Calculated properties

r²SCAN+rVV10 gives polar orthorhombic (Pca21) Hf0.5Zr0.5O2 with Ga on 6.25% of the cation sites and compensating vacancies on 1.56% of the O sites ((111) film at -1% biaxial strain, one quasi-random Hf15Zr15Ga2O63 cell) an effective coordination of Ga atoms of 4.9, a mean bond length at Ga sites of 1.953 Å, an effective coordination of Hf atoms of 6.7, a mean bond length at Hf sites of 2.122 Å, an effective coordination of Zr atoms of 6.5 and a mean bond length at Zr sites of 2.130 Å.
r²SCAN+rVV10 predicts that one H2 molecule in amorphous HfO2 (at one cell's lowest site, centred 2.18 Å from the nearest atom of the undisturbed glass, closest contact H to O 1.97 Å, at rest) (remark: a learned potential made the glass; for the intact gas, which may also react with the glass) has a highest harmonic eigenfrequency of the guest with the glass immobilised of 4080 cm⁻¹, a 2nd highest harmonic eigenfrequency of the guest with the glass immobilised of 1060 cm⁻¹, a 3rd highest harmonic normal-mode frequency of the gas species with the glass network fixed of 770 cm⁻¹, a 4th highest harmonic vibrational wavenumber of the guest in the rigid glass of 560 cm⁻¹, a 5th highest harmonic vibrational wavenumber of the guest in the rigid glass of 490 cm⁻¹ and a 6th highest harmonic vibrational wavenumber of the guest in the rigid glass of 370 cm⁻¹.
r²SCAN with HSE06 band edges predicts that interstitial Pt in Si2ON2 in Cmc21 (with the pure elements as reservoirs) (remark: a lower state may be missing; not checked against measurements) has an energy of defect formation with the Fermi level at the gap centre of 4.49 eV and a stable charge state q at midgap E_F of 0.00 e.
DD-PBE0 on HSE06 geometries gives Zrᵢ in monoclinic zirconium dioxide in P2₁/c (charge -1, spin 1/2, about C1 symmetry, nucleus: Zr with 7 O at 2.04 to 2.29 Å, 3.37 Å from the atom with the most spin) (remark: not checked against measurements) an e²qQ/h (⁹¹Zr) of -28.3 MHz.